Simulation summary

r2SCAN+rVV10 gives N2O adsorbed on bare TiN(100) (coverage 0.86 per nm², intact) (remark: at best metastable, as a reacted form is lower in r2SCAN+rVV10) a shortest interfacial N-Ti bond, adsorbate N to substrate Ti of 1.94 Å, a shortest interfacial O-Ti bond, adsorbate O to substrate Ti of 2.14 Å, a largest change in N-O bond length on adsorption of 0.140 Å and a largest change in nitrogen-nitrogen bond length on adsorption of 0.079 Å.